Computed values

Task: estimate the r2SCAN+rVV10 result for rhombohedral Y₂C(0001) on top of orthorhombic ZrGe₂(010), lattice match 2.
Answer: work of separation 3.37 J m-2, minimum distance across the interface d_min 2.85 Å and contact potential difference V_CPD -1.41 eV

Task: estimate the r2SCAN+rVV10 with HSE06 band edges result for tetragonal TiAl₃(101)/tetragonal SnO₂(101) (remark: this method failed a lab check: a barrier's change between two metals on one substrate).
Answer: φBn -0.241 eV and φBp 3.09 eV

Task: estimate the r2SCAN with HSE06 band edges result for a NiSi/In₂AsP(110) stack (remark: this method failed a lab check: a barrier's change between two contacts on one III–V crystal; this method failed a lab check: a barrier's change between two nitrides or other such compounds on Si or Ge).
Answer: φBn -0.126 eV and φBp 0.876 eV

Q: What does r2SCAN+rVV10 with HSE06 band edges give for a cubic PbS(100)/orthorhombic BaGeO₃(001) stack?
A: The barrier height for holes going from PbS to BaGeO₃ is 3.24 eV and the barrier height for electrons going from BaGeO₃ to PbS is -1.82 eV.

Task: estimate the DFT (r2SCAN) result for the (20-21) surface of ZrTa2GaC2 (P63/mmc).
Answer: specific surface energy 2.21 J m-2

Q: What does r2SCAN+rVV10 with HSE06 band edges give for hexagonal Mg(101̄0)/orthorhombic AlGaN₂(010) [wurtzite (10-10)] (remark: this method failed a lab check: a barrier's change between two metals on one substrate)?
A: The φBn is 2.22 eV and the φBp is 2.17 eV.

Q: What does r2SCAN+rVV10 give for cubic K₂S(110) on top of tetragonal AuBr(001)?
A: The work of separation is 0.249 J m-2, the minimum distance across the interface d_min is 3.11 Å and the potential step due to the interface dipole is -0.915 eV.

Q: What does r2SCAN+rVV10 give for hexagonal BaAg₅(0001) on top of cubic CaSe(100)?
A: The minimum distance across the interface d_min is 2.72 Å and the potential step due to the interface dipole is 1.25 eV.

Q: What does r2SCAN+rVV10 with HSE06 band edges give for Pm-3m KMgF3(110) on F-43m SiGe(110)?
A: The barrier height for holes going from KMgF₃ to SiGe is -7.40 eV and the barrier height for electrons going from SiGe to KMgF₃ is 1.39 eV.

Task: estimate the r2SCAN+rVV10 with HSE06 band edges result for V(110) on top of HfO₂(001) (tetragonal zirconia structure).
Answer: φBn 1.59 eV

Q: What does DFT (r2SCAN) give for Na2ZnSiS4 (I-4)?
A: The atomic volume is 22.0 Å³/atom.

Task: estimate the a dielectric-dependent hybrid + spin-orbit coupling result for the AgNbO₃/NaNb₀.₇₅Ta₀.₂₅O₃ interface, (001) orientation, at the in-plane lattice constant of GdScO₃.
Answer: barrier height for holes going from AgNbO3 to NaNb0.75Ta0.25O3 0.777 eV, theoretical bandgap of AgNbO₃ 2.27 eV and theoretical bandgap of NaNb0.75Ta0.25O3 3.33 eV

Task: estimate the hybrid DFT (HSE06) result for InZn₂Mg₂NS₄ (#29).
Answer: electron complexity factor (HSE06) 1, minimum eigenvalue of the electron effective mass tensor at the HSE06 level 0.26 m₀, effective mass m* of electrons along the axis of largest mass from the HSE06 hybrid functional 1.35 m₀, minimum same-k energy spacing from the lowest conduction band to the next near the conduction band minimum in HSE06 1.74 eV, assured Fermi surface complexity factor for electrons from HSE06 1 and assured HSE06 electron DOS effective mass 0.40 m₀

Q: What does r2SCAN+rVV10 give for monolayer GaSe on Ag(110)?
A: The work of separation without relaxation is 0.535 J m-2, the interlayer distance is 2.60 Å, the contact work function is 4.14 eV and the ΔE_vac on adding the sheet is -0.262 eV.

Q: What does r2SCAN+rVV10 give for Fm-3m Pd(111) on P63mc Ru7B3(0001)?
A: The work of separation is 4.29 J m-2, the minimum distance across the interface d_min is 2.50 Å and the contact potential difference V_CPD is 0.564 eV.

Q: What does DFT (r2SCAN) give for a RhGe/CdS(0001̄) stack?
A: The interface energy E_int is 1.34 J m-2.